First-principles data

PBEsol0 run on trigonal In4Te2SeS in P3m1 finished: computed smallest direct gap = 1.313 eV